GW (G₀W₀@HSE06) predicts that Rb2PdH2 (I4/mmm) has a calculated VBM–CBM gap of 2.50 eV.
r2SCAN+rVV10 predicts that O3-potassium chromium disulfide has a calculated VBM–CBM gap of 1.84 eV.
DFT-r2SCAN predicts that La4NiPtSb4 (P-6m2) has a calculated VBM–CBM gap of 0.00 eV.
GW (G₀W₀@r2SCAN) gives Fr3AlCl6 (P42/m) (start: r²SCAN) a calculated VBM–CBM gap of 7.34 eV.
DD-RSH-CAM with spin-orbit coupling gives KLuP2S6 (Fdd2) a calculated VBM–CBM gap of 5.37 eV.
DFT-PBE predicts that FeRhGe (Pnma) has a calculated VBM–CBM gap of 0.00 eV.
DFT-r2SCAN predicts that PbHgMoO5 (P-1) has a calculated VBM–CBM gap of 2.10 eV.
DFT-HSE06 gives Cs2PtBrCl3 (Amm2) a calculated VBM–CBM gap of 3.42 eV.